compound	symmetry	functional	ΔH<sub>f</sub> [eV atom⁻¹]
Zr<sub>2</sub>HfN<sub>4</sub>	Pnma	r2SCAN	-1.67